Simulation summary

Q: What does a collision-limit estimate on ωB97M-V//PBE0-D3(BJ) give for the gas-phase reaction [ZrCl4]2 → 2 ZrCl4 (remark: not checked against measurements)?
A: The log10 of an upper bound on the high-pressure rate constant in s⁻¹ at 200 °C is 12.7.

Q: What does a collision-limit estimate on r2SCAN-D4//PBE0-D3(BJ) give for the gas-phase reaction GaBr3(PMe3) → GaBr3 + PMe3 (remark: not checked against measurements)?
A: The log10 of an upper bound on the high-pressure rate constant in s⁻¹ at 200 °C is 1.9, the log10 of an upper bound on the high-pressure rate constant in s⁻¹ at 300 °C is 4.9 and the log10 of an upper bound on the high-pressure rate constant in s⁻¹ at 400 °C is 6.9.

Task: estimate the a collision-limit estimate on CCSD(T)//PBE0-D3(BJ) result for the gas-phase reaction La(nPr)3 → La(nPr)2 + nPr (remark: not checked against measurements).
Answer: log10 of an upper bound on the high-pressure rate constant in s⁻¹ at 200 °C -9.1, log10 of an upper bound on the high-pressure rate constant in s⁻¹ at 300 °C -3.8 and log10 of an upper bound on the high-pressure rate constant in s⁻¹ at 400 °C -0.1

Q: What does a collision-limit estimate on r2SCAN-D4//PBE0-D3(BJ) give for the gas-phase reaction B(allyl)Cl2 → BCl2 + allyl (remark: not checked against measurements)?
A: The log10 of an upper bound on the high-pressure rate constant in s⁻¹ at 200 °C is -17.7, the log10 of an upper bound on the high-pressure rate constant in s⁻¹ at 300 °C is -11.4 and the log10 of an upper bound on the high-pressure rate constant in s⁻¹ at 400 °C is -6.9.

Task: estimate the a collision-limit estimate on ωB97M(2)//PBE0-D3(BJ) result for the gas-phase reaction SiMe3(NEt2) → SiMe3 + NEt2 (remark: not checked against measurements).
Answer: log10 of an upper bound on the high-pressure rate constant in s⁻¹ at 200 °C -24.4, log10 of an upper bound on the high-pressure rate constant in s⁻¹ at 300 °C -16.7 and log10 of an upper bound on the high-pressure rate constant in s⁻¹ at 400 °C -11.3

Q: What does a collision-limit estimate on ωB97M(2)//PBE0-D3(BJ) give for the gas-phase reaction Ir(CO)3(NO) → Ir(CO)2(NO) + CO (remark: not checked against measurements)?
A: The log10 of an upper bound on the high-pressure rate constant in s⁻¹ at 200 °C is 3.8, the log10 of an upper bound on the high-pressure rate constant in s⁻¹ at 300 °C is 6.4 and the log10 of an upper bound on the high-pressure rate constant in s⁻¹ at 400 °C is 8.1.

Q: What does a collision-limit estimate on CCSD(T)//PBE0-D3(BJ) give for the gas-phase reaction TaF4(NEtMe) → TaF3(NEtMe) + F (remark: not checked against measurements)?
A: The log10 of an upper bound on the high-pressure rate constant in s⁻¹ at 200 °C is -48.3, the log10 of an upper bound on the high-pressure rate constant in s⁻¹ at 300 °C is -36.9 and the log10 of an upper bound on the high-pressure rate constant in s⁻¹ at 400 °C is -28.9.

Q: What does a collision-limit estimate on r2SCAN-D4//PBE0-D3(BJ) give for the gas-phase reaction Mo(CO)5(NCMe) → Mo(CO)5 + MeCN (NCMe: acetonitrile) (remark: not checked against measurements)?
A: The log10 of an upper bound on the high-pressure rate constant in s⁻¹ at 200 °C is 3.9, the log10 of an upper bound on the high-pressure rate constant in s⁻¹ at 300 °C is 6.4 and the log10 of an upper bound on the high-pressure rate constant in s⁻¹ at 400 °C is 8.2.

Q: What does a collision-limit estimate on ωB97M(2)//PBE0-D3(BJ) give for the gas-phase reaction SbH2(nPr) → SbH2 + nPr (remark: not checked against measurements)?
A: The log10 of an upper bound on the high-pressure rate constant in s⁻¹ at 200 °C is -6.8, the log10 of an upper bound on the high-pressure rate constant in s⁻¹ at 300 °C is -2.3 and the log10 of an upper bound on the high-pressure rate constant in s⁻¹ at 400 °C is 0.8.

Q: What does a collision-limit estimate on PBE0-D3(BJ) give for the gas-phase reaction Ta(NEt)I3 → Ta(NEt)I2 + I (remark: not checked against measurements)?
A: The log10 of an upper bound on the high-pressure rate constant in s⁻¹ at 200 °C is -18.9, the log10 of an upper bound on the high-pressure rate constant in s⁻¹ at 300 °C is -12.5 and the log10 of an upper bound on the high-pressure rate constant in s⁻¹ at 400 °C is -8.0.

Task: estimate the a collision-limit estimate on CCSD(T)//PBE0-D3(BJ) result for the gas-phase reaction PMe2(tBu) → PMe2 + tBu (remark: not checked against measurements).
Answer: log10 of an upper bound on the high-pressure rate constant in s⁻¹ at 200 °C -10.5, log10 of an upper bound on the high-pressure rate constant in s⁻¹ at 300 °C -5.1 and log10 of an upper bound on the high-pressure rate constant in s⁻¹ at 400 °C -1.4

Task: estimate the a collision-limit estimate on CCSD(T)//PBE0-D3(BJ) result for the gas-phase reaction TeMeBr → TeMe + Br (remark: not checked against measurements; spin-orbit coupling is treated only roughly).
Answer: log10 of an upper bound on the high-pressure rate constant in s⁻¹ at 200 °C -7.3, log10 of an upper bound on the high-pressure rate constant in s⁻¹ at 300 °C -3.3 and log10 of an upper bound on the high-pressure rate constant in s⁻¹ at 400 °C -0.6